Simulation summary

Task: estimate the TASK result for NiAs-type aluminum phosphide (#194) (remark: doubtful).
Answer: density of states within about 0.4 eV of the Fermi level 0.074 states/eV per atom

Q: What does GGA-PBEsol give for a (010) film of Pd8AgZn2 (about 10 Å thick (on the ordered crystal's own axes))?
A: The density of states within about 0.2 eV of the Fermi level is 1.102 states/eV per atom.

Q: What does evGW0@PBEsol give for the rhombohedral LaTlSeTe(11-20) surface (#160) (film thickness 6.7 Å)?
A: The calculated band gap is 2.88 eV.

Task: estimate the r²SCAN result for the B31 nickel monosilicide(001) surface (film thickness 8.3 Å).
Answer: work function 4.46 eV
As measured, NiSi (Pnma) has a work function of 4.82 eV.

Task: estimate the PBEsol+D3(BJ) result for GaAl2N2P (P1) (remark: doubtful: the k-points may have missed a band edge, or a crossing of bands).
Answer: calculated gap between filled and empty levels 0.061 eV

Task: estimate the GGA-PBEsol result for orthorhombic Zr3Pt3ZnAl2 (#38).
Answer: formation energy -0.99 eV/atom

Q: What does r²SCAN give for the tetragonal WRhNi6(100) surface (#139) (film thickness 7.3 Å)?
A: The net magnetic moment is 0.20 μB/atom.

Q: What does r²SCAN give for copper-site silver (Ag_Cu) (next to 4 Cu, 4 Mg and 4 Pd) in orthorhombic Mg2Pd3Cu3 (#47) (1 out of 12)?
A: The lattice constant a is 3.926 Å, the lattice constant b is 4.022 Å, the lattice constant c is 7.144 Å, the mean distance from the doped site to its 12 nearest neighbours is 2.764 Å and the change in volume per atom is 1.190 %.